DFT results

compound; case; functional; remark; polar exit angle θ_f of scattered Ar, measured from the normal [°]; angle through which the reflected Ar projectile is deflected from its original direction [°]; exit angle of the HCl (loose before the impact) ejected from the front (from the normal, the lower of its 2 distinct values) [degrees]; exit angle of the HCl (loose before the impact) ejected from the front (from the normal, the higher of its 2 distinct values) [degrees]
α-quartz SiO2(0001) with 9.7 geminal silanols per nm², after adding 2.8 HCl per nm²; one impact of a neutral 50 eV Ar atom, incident along the normal, on a line that passes 1.88 Å from Cl 2.1 Å above the top and 0.48 Å from H 0.6 Å above the top, slab at 0 K; r²SCAN molecular dynamics; "not checked against measurements; the slab is thin for this impact; one trajectory, not a mean"; 23; 157; 23; 43